First-principles data

We ran r2SCAN on F₆IrNa₂ in P4₂/mnm, no. 136 and found that its calculated lowest direct bandgap is 0.49 eV.
We ran HSE06 on Ba₄I₂SiTe in P2/m, no. 10 and found that its calculated lowest direct bandgap is 0.33 eV, its calculated band gap including spin-orbit coupling is 0.33 eV and its calculated min. direct gap (incl. SOC) is 0.33 eV.
When C₈H₉F₈N₄NiP in C2/c, no. 15 is calculated with HSE06, the calculated lowest direct bandgap is 3.95 eV.
We ran HSE06 on Cs₄FeO₄ in P2₁/c, no. 14 and found that its calculated lowest direct bandgap is 2.34 eV.
We ran HSE06 on AsCCoNa₂O₇ in P2₁/m, no. 11 and found that its calculated lowest direct bandgap is 4.11 eV and its calculated band gap including spin-orbit coupling is 4.04 eV.
When 2H-MoS₂ in P6₃/mmc, no. 194 is calculated with GW (G₀W₀@r²SCAN), the calculated lowest direct bandgap is 2.05 eV, the Z_VBM is 0.75, the quasiparticle weight at the conduction band minimum is 0.76, the calculated band gap including spin-orbit coupling is 1.40 eV and the calculated min. direct gap (incl. SOC) is 2.01 eV.
When InUBr6 in C2/m is calculated with HSE06, the calculated lowest direct bandgap is 1.49 eV.
We ran HSE06 on Rb₄SiTe₄ in P4₂/nmc, no. 137 and found that its calculated lowest direct bandgap is 2.53 eV, its calculated band gap including spin-orbit coupling is 2.36 eV and its calculated min. direct gap (incl. SOC) is 2.41 eV.
When As₄Sn₂Sr₃ in P2₁/c, no. 14 is calculated with r²SCAN+rVV10, the calculated lowest direct bandgap is 1.04 eV and the calculated band gap including spin-orbit coupling is 0.89 eV.
We ran HSE06 on CrH₆KNa₂ in P2₁/c, no. 14 and found that its calculated lowest direct bandgap is 4.10 eV.
When K₃Mn₂O₈ in R-3m, no. 166 is calculated with HSE06, the calculated lowest direct bandgap is 0.33 eV.
We ran HSE06 on HoPm₂Se₆Tl₃ in C2/m, no. 12 (remark: 4f levels left out) and found that its calculated lowest direct bandgap is 2.24 eV, its calculated band gap including spin-orbit coupling is 1.63 eV and its calculated min. direct gap (incl. SOC) is 2.07 eV.
When RbOsF6 in R-3m is calculated with r2SCAN, the calculated lowest direct bandgap is 2.28 eV and the calculated band gap including spin-orbit coupling is 1.84 eV.
We ran HSE06 on Cs2LiTiF6 in C2/m and found that its calculated lowest direct bandgap is 3.28 eV.
When F₅SrV in C2/c, no. 15 is calculated with HSE06, the calculated lowest direct bandgap is 3.67 eV.
We ran HSE06 on Ag₃Br₈Mn in C2/m, no. 12 and found that its calculated lowest direct bandgap is 0.66 eV.
When elpasolite Cl₆Cs₂NaU is calculated with HSE06, the calculated lowest direct bandgap is 3.08 eV.
When BrFeO in Pmmn, no. 59 is calculated with HSE06, the calculated lowest direct bandgap is 2.29 eV.
When O₂₅P₆Si₅ in R-3, no. 148 is calculated with HSE06, the calculated lowest direct bandgap is 7.85 eV and the calculated band gap including spin-orbit coupling is 7.85 eV.
We ran HSE06 on defect chalcopyrite Al₂CdTe₄ and found that its calculated lowest direct bandgap is 2.58 eV, its calculated band gap including spin-orbit coupling is 2.28 eV and its calculated min. direct gap (incl. SOC) is 2.28 eV.
When O₆PtScTa in P4₂nm, no. 102 is calculated with HSE06, the calculated lowest direct bandgap is 3.07 eV, the calculated band gap including spin-orbit coupling is 2.73 eV and the calculated min. direct gap (incl. SOC) is 3.04 eV.
When Rb3Cd2MnF9 in P-3m1 is calculated with HSE06, the calculated lowest direct bandgap is 3.72 eV.
When Li2ScAsSe4 in P2/m is calculated with HSE06, the calculated lowest direct bandgap is 2.16 eV and the calculated band gap including spin-orbit coupling is 1.63 eV.
We ran HSE06 on C33H20 in I-4 and found that its calculated lowest direct bandgap is 4.24 eV and its calculated band gap including spin-orbit coupling is 4.22 eV.